With ωB97X-D3(BJ), we obtain for gaseous WCp(CO)(NO)⁺ (doublet, cation of: carbonyl(cyclopentadienyl)(nitrosyl)tungsten) a shortest W–C bond length (central atom to ligand) of 2.082 Å, a longest W–C distance from the central atom to a ligand of 2.367 Å, a distance between W and N of 1.809 Å, a C–W–Ct angle (Ct = cyclopentadienyl centroid) of 121 °, a C-W-N bond angle of 90 ° and a θ(Cp-W-N) of 123 °.
With a collision-limit estimate on r2SCAN-D4//PBE0-D3(BJ), we obtain for the gas-phase reaction SnFCl3 → SnCl3 + F (remark: not checked against measurements) a common logarithm of an upper bound on the high-pressure-limit rate constant in s⁻¹ at 200 °C of -31.6, a common logarithm of an upper bound on the high-pressure-limit rate constant in s⁻¹ at 300 °C of -23.1 and a common logarithm of an upper bound on the high-pressure-limit rate constant in s⁻¹ at 400 °C of -17.1.
Calculations on the point defect Al_Zn in sphalerite (SZn) (minimum-energy configuration at every charge state) with HSE (remark: not checked against measurements) yield an isotropic elastic dipole in charge state +1 with the Fermi level at the VBM (positive for lattice expansion) of 1.0 eV.
With ωB97M-V//ωB97X-D3(BJ), we obtain for the gas-phase dissociative ionization e⁻ + Mo(C4H6)(CO)2 → Mo(C4H6)(CO) + CO⁺ + 2 e⁻ (ligand: butadiene) (remark: not checked against measurements) a thermochemical threshold at 0 K of 15.94 eV.